Calculations on a single gas-phase pair of neutral P and Sc atoms (lowest electronic state found, relative to the separate atoms) with scalar-relativistic PBE0 (remark: not checked against measurements) yield a pair potential V(r) at r = 1.6 Å of 3.569 eV, a pair potential V(r) at r = 1.8 Å of -0.714 eV and a pair potential V(r) at r = 2 Å of -2.449 eV.